Simulation summary

DFT (PBE) run on K₄P₃Cl₃ (Cm, #8) finished: average nearest-neighbor distance at the 4-coordinate Cl site = 3.080 Å
PET-MAD-S 1.6 (machine-learned potential) run on Zn₂Cd₄SeTe₅ (Pmm2, #25) finished: formation energy per atom = -0.61 eV atom⁻¹